{"compound": "SrCuTeF", "space_group": "P4/nmm", "method": "HSE06", "theoretical band gap [eV]": 2.52}
{"compound": "CuGaGeTe4", "space_group": "I-4", "method": "r²SCAN", "largest principal value of the r2SCAN BTE lattice thermal conductivity tensor at 300 K [W/m·K]": 4.96}
{"compound": "In2GeTe", "space_group": "I-42d", "method": "r2SCAN+rVV10", "largest principal value of the r2SCAN BTE lattice thermal conductivity tensor at 300 K [W/m·K]": 5.63}
{"compound": "CaZnTeS", "space_group": "R3m", "method": "r²SCAN", "electronic dielectric permittivity εel (r2SCAN meta-GGA)": 5.29}
{"compound": "Mg2InSbN4", "space_group": "Pmn21", "method": "Boltzmann equation in r2SCAN", "off-diagonal fraction κOD/κL at 300 K (BTE, r2SCAN) [%]": 0.24, "κph anisotropy ratio (max/min, 300 K, r2SCAN-BTE)": 1.63, "lattice thermal conductivity along the least conductive direction at 300 K (BTE, r2SCAN) [W/m·K]": 37.32, "r2SCAN average phonon linewidth-to-frequency ratio at 300 K [%]": 0.4, "r²SCAN-calculated mean κph at 300 K [W/m·K]": 48.79}
{"compound": "thorium gold silicide ThAu2Si2", "space_group": "I4/mmm", "method": "r²SCAN", "mean imaginary relative permittivity ε″ due to interband transitions in the 800–2500 nm range": 26.5, "mean absorption cross section per unit volume of a small sphere in water at wavelengths from 700 to 1350 nm [μm² per μm³]": 5.1, "mean absorption cross section per unit volume of a small sphere in water at wavelengths from 400 to 700 nm [μm² per μm³]": 12.2}
{"compound": "lutetium sulfide Lu2S3", "space_group": "R-3c", "method": "HSE06", "theoretical band gap [eV]": 3.52, "measured": "band gap 3.18 eV (corundum)"}
{"compound": "cadmium beryllium selenide Cd3BeSe4", "space_group": "I-42m", "system": "(102) face", "method": "r²SCAN", "surface energy [J/m2]": 0.38}
{"compound": "lanthanum copper oxide La4Cu2O", "space_group": "I4/mmm", "method": "r2SCAN+rVV10", "mass per unit volume [g cm⁻³]": 6.59, "energy relative to competing phases [meV/atom]": 50, "cohesive energy (E_coh) [eV atom⁻¹]": 4.94, "DOS at the Fermi level [per eV per atom]": 0.84}
{"compound": "Cd2SiO4", "space_group": "Pnma", "method": "HSE06", "high-frequency relative permittivity": 3.28, "wavenumber of the lowest optical phonon at the Γ point [cm^-1]": 37, "frequency of the highest optical mode at the Γ point (LO–TO splitting included) [cm^-1]": 1004}
{"compound": "ZnInSbTe", "space_group": "R3m", "method": "perturbation theory (r2SCAN)", "ε_inf specified in the AMSET settings": 10.7}
{"compound": "α-Ge3N4", "method": "Boltzmann equation in r2SCAN", "off-diagonal fraction κOD/κL at 300 K (BTE, r2SCAN) [%]": 0.80, "κph anisotropy ratio (max/min, 300 K, r2SCAN-BTE)": 1.52, "lattice thermal conductivity along the least conductive direction at 300 K (BTE, r2SCAN) [W/m·K]": 38.85, "mean relative phonon linewidth at 300 K (BTE, r2SCAN) [%]": 0.21, "average lattice thermal conductivity at 300 K from the Boltzmann transport equation with r2SCAN [W/m·K]": 45.58, "r²SCAN κl,avg at T = 300 K and grain size d = 20 nm [W/m·K]": 6.55}
{"compound": "lithium copper iron oxide Li5Cu2Fe5O12", "space_group": "Imm2", "method": "r2SCAN+U+rVV10", "largest site-resolved magnetic moment [μ_B]": 3.91, "saturation magnetization [T]": 0.00, "min(E_non-FM) − EFM [meV per magnetic atom]": -117}
{"compound": "YMn6Sn4Ge2", "space_group": "P6/mmm", "system": "(0001) surface", "method": "r²SCAN", "work function [eV]": 4.62}
{"compound": "zircon-type YAsO4", "space_group": "I41/amd", "method": "Boltzmann equation in r2SCAN", "κph anisotropy ratio (max/min, 300 K, r2SCAN-BTE)": 1.62, "lattice thermal conductivity along the least conductive direction at 300 K (BTE, r2SCAN) [W/m·K]": 11.11, "r2SCAN average phonon linewidth-to-frequency ratio at 300 K [%]": 1.2, "average lattice thermal conductivity at 300 K from the Boltzmann transport equation with r2SCAN [W/m·K]": 13.40}
{"compound": "Mn3TeO6", "space_group": "R-3", "system": "temperature: 300", "method": "HSE06", "fractional four-phonon scattering rate Γ4/Γ_tot of heat-carrying phonons at 300 K from the HSE06 Boltzmann transport equation (BTE) [%]": 10.3, "mean free path above which phonons carry half of the heat at 300 K (Boltzmann transport, HSE06) [nm]": 24.2}